When LiGdSe$_{2}$ (R-3m, #166) is calculated with r2SCAN meta-GGA, the electron density-of-states effective mass is 1.3 m_e, the CB effective density of states at 300 K is 3.6e+19 cm⁻³, the CB1–CB2 separation within the CBM spin channel is 0.00 eV, the hole eff. mass is 0.84 m_e, the DOS effective mass m*$_{DOS}$ (holes) is 2.2 m_e and the valence-band effective DOS at 300 K is 8.2e+19 cm⁻³.